{"compound": "O diffusion along the Σ13 (320)[001] symmetric tilt grain boundary in fcc Cu", "method": "RPBE", "remark": "the same calculation in r2SCAN missed its lab check", "energy of the substitutional O above the most stable state of O there [eV]": 0.03, "energy of the interstitial O above the most stable state of O there [eV]": 0.00}